DFT results

gaseous MoHCl3 by PW6B95-D3(BJ)//ωB97X-D3(BJ) (remark: the singlet is spin-contaminated, so the true gap may be twice this) → relative energy of the singlet (triplet taken as zero) 35.0 kJ mol⁻¹
gaseous Mo(CH3)I3 by r2SCAN-D4//ωB97X-D3(BJ) (remark: the singlet is spin-contaminated, so the true gap may be twice this) → relative energy of the singlet (triplet taken as zero) 43.6 kJ mol⁻¹